Simulation summary

- C14H12F4Br2N2 in P21/c: PET-MAD-S 1.6+D3(BJ) (machine-learned potential) formation energy -0.31 eV/atom
- Ag3Rh3Ni6Al4 in Cm: GGA-PBEsol formation energy -0.27 eV/atom
- K2Ba2SbBi in P4mm: BLYP formation energy -0.79 eV/atom
- Pd2Pt3Ni2 in I4mm: PET-OMat-S (machine-learned potential) formation energy -0.02 eV/atom
- Nb5Mo4Fe in P4/mmm: MS-PBEl (remark: doubtful: it includes the strain energy of another functional's geometry) formation energy -0.10 eV/atom
- C10H18Br2N4Se2Sn in P-1: rVV10 formation energy -0.18 eV/atom
- MnTiVS4 in Cm: r²SCAN (remark: doubtful: it includes the strain energy of another functional's geometry) formation energy -1.16 eV/atom
- Cu2WS5 in C2/m: optB88-vdW (remark: doubtful: it includes the strain energy of another functional's geometry) formation energy -0.36 eV/atom
- NiCu in C2: GGA-PBEsol formation energy 0.03 eV/atom
- NiCu2 in Cmcm: HSE formation energy 0.10 eV/atom
- Pb3Sc4O9 in R3: vdW-DF-C09 (remark: doubtful: it includes the strain energy of another functional's geometry) formation energy -2.84 eV/atom
- VTa2TiN4 in P3m1: r²SCAN formation energy -1.32 eV/atom
- ZnCoSe2 in P-4m2: HSE (remark: not the ground state; doubtful: it includes the strain energy of another functional's geometry) formation energy -0.63 eV/atom
- Cu3BiSe4 in P-43m: HSE (remark: doubtful: it includes the strain energy of another functional's geometry) formation energy -0.23 eV/atom
- Sc2MnAg in P4/mmm: SevenNet-0 (machine-learned potential) formation energy -0.17 eV/atom
- TlCdCrBr6 in P312: rSCAN (remark: doubtful: it includes the strain energy of another functional's geometry) formation energy -1.14 eV/atom
- RbLiIrCl6 in P-31m: r²SCAN formation energy -1.12 eV/atom
- BaIn4Bi2 in C2/m: r²SCAN formation energy -0.30 eV/atom
- Ba2IrPtO6 in Fm-3m: GGA-PBEsol (remark: doubtful) formation energy -1.52 eV/atom
- MnRh2Ga in I4/mmm: GGA-PBEsol formation energy -0.50 eV/atom
- TaRhCu4 in F-43m: SCAN+rVV10 formation energy -0.15 eV/atom
- TiPd6Ge6 in P6/mmm: r²SCAN formation energy -0.29 eV/atom
- MoSnPt3Se10 in P3m1: LDA (remark: doubtful: it includes the strain energy of another functional's geometry) formation energy -0.31 eV/atom
- Pt5CuP in P4/mmm: SCAN (remark: doubtful: it includes the strain energy of another functional's geometry) formation energy -0.31 eV/atom
- BaSP2O8 in C2/m: r²SCAN formation energy -2.06 eV/atom
- Ag5Sn3 in C2/m: GGA-PBEsol formation energy 0.04 eV/atom
- RuNi6Cu5 in Immm: GGA-PBEsol formation energy 0.08 eV/atom
- SrLaVO4 in Cmcm: OFR2 (remark: doubtful: it includes the strain energy of another functional's geometry) formation energy -3.06 eV/atom
- Y2Ir4InGe3 in P-4m2: PET-OMat-S (machine-learned potential) formation energy -0.66 eV/atom
- C10H8Br2Cl2P2Pt in P-1: rVV10 formation energy -0.15 eV/atom
- Zr6CSn in R-3: HSE formation energy -0.45 eV/atom
- CoSnF6 in R-3: HSE (remark: doubtful: it includes the strain energy of another functional's geometry) formation energy -2.60 eV/atom